First-principles data

compound	symmetry	method	remark	result
Co5Mn	P-62m	r2SCAN	-	number of 3d electrons per manganese atom in filled states 5.8; band center ε_3d − EF of occupied Mn states -2.44 eV; number of 3d electrons per cobalt atom in filled states 7.8; band center ε_3d − EF of occupied Co states -2.73 eV
GaIn2Sr3Ba3	P-62m	r2SCAN	-	volume 42.0 Å3/atom
Cu4Mg4La3	Immm	r2SCAN	-	number of 5d electrons per lanthanum atom in filled states 2.7; band center ε_5d − EF of occupied La states -1.80 eV; number of 4f electrons per lanthanum atom in filled states 0.2; band center ε_4f − EF of occupied La states -1.35 eV; number of 3d electrons per copper atom in filled states 9.7; band center ε_3d − EF of occupied Cu states -3.17 eV
Mo3LiRbO10	Pnma	r²SCAN+SOC	-	energy separation of the spin-split valence bands 0.00 meV; valence-band spin-splitting coefficient α 0.00 eV Å; spin splitting ΔCB 0.00 meV; coefficient α of the linear-in-k spin splitting in the conduction band 0.00 eV Å
C5H10Cl3MoO2	P-1	r²SCAN+rVV10	-	closest H–C contact distance 1.09 Å; closest C–O contact distance 1.25 Å; closest Mo–O contact distance 1.65 Å; closest Mo–Cl contact distance 2.33 Å
WTa	Imma	r2SCAN	metallic, and in good metals electrons carry most of the heat	Wiedemann–Franz estimate of κe at room temperature 89 W/(m·K); Pugh ratio (K/G) 2.78; longitudinal acoustic velocity 4.58 km/s; transverse sound velocity 2.26 km/s; mean sound speed 2.53 km/s; ΘD 294 K; κph,min 0.77 W/(m·K)
ScPbNaCl6	P-31c	r²SCAN+rVV10	-	ab-plane effective electron mass 20 m_e
YFeSi2	P21/m	r2SCAN	-	11 component of the elastic stiffness tensor in Voigt notation 235 GPa; 12 component of the elastic stiffness tensor in Voigt notation 67.4 GPa; 13 component of the elastic stiffness tensor in Voigt notation 29.7 GPa; 22 component of the elastic stiffness tensor in Voigt notation 209 GPa; 23 component of the elastic stiffness tensor in Voigt notation 54.1 GPa; 33 component of the elastic stiffness tensor in Voigt notation 188 GPa
MoNbCa2O6	C2/m	r²SCAN+U	-	11 component of the elastic stiffness tensor in Voigt notation 302 GPa; 12 component of the elastic stiffness tensor in Voigt notation 86.3 GPa; 13 component of the elastic stiffness tensor in Voigt notation 136 GPa; 22 component of the elastic stiffness tensor in Voigt notation 277 GPa; 23 component of the elastic stiffness tensor in Voigt notation 142 GPa; 33 component of the elastic stiffness tensor in Voigt notation 281 GPa
InYSe2	R3m	r²SCAN+rVV10	-	volume 28.2 Å3/atom
Zn3PdCa	Cmcm	r2SCAN	-	Ca 3d partial density of states at the Fermi level per eV per Ca atom 0.63; Pd 4d partial density of states at the Fermi level per eV per Pd atom 0.18; Zn 3d partial density of states at the Fermi level per eV per Zn atom 0.008
Ti5Sc	P-62m	r2SCAN	-	modulus of rigidity 48.6 GPa; Young modulus 123 GPa; Poisson's ratio ν 0.26; ρ 4.30 g cm⁻³; hydrostatic bulk modulus 87.0 GPa; AU 0.04
Co2MnHf	Fm-3m	r2SCAN	-	Hf-site μ_spin magnitude (incl. SOC) 0.31 μB; Mn-site μ_spin magnitude (incl. SOC) 3.49 μB; Co-site μ_spin magnitude (incl. SOC) 1.28 μB; net spin magnetisation including spin-orbit coupling 5.15 μB per formula unit
BaPt2As2	P21/m	r2SCAN	-	reflectivity at 450 nm 32 %; reflectivity at 550 nm 42 %; reflectivity at 633 nm 49 %; reflectivity at 650 nm 51 %
MgLiNaSi	F-43m	r2SCAN	-	formation energy per atom -0.14 eV atom⁻¹
HfZr	P-6m2	r2SCAN	-	unscreened plasma energy of the conduction electrons 3.94 eV; minimum Drude plasma frequency over polarization directions 3.80 eV; lowest plasmon energy ħω_pl 9.31 eV; total solar absorptance of an opaque surface 40 %; light transmittance τv of a 10 nm layer 15 %; spectral extent of optical hyperbolicity 0.00 eV